Simulation summary

HSE06 on r²SCAN geometries run on amorphous InGaZnO4, O atom (bonded to 2 Ga and 2 Zn at 1.83 to 2.38 Å), defect-free, quenched sample 6 (remark: such values missed their lab check; a learned potential made the glass) finished: ¹⁷O QCC (C_Q) = -4.44 MHz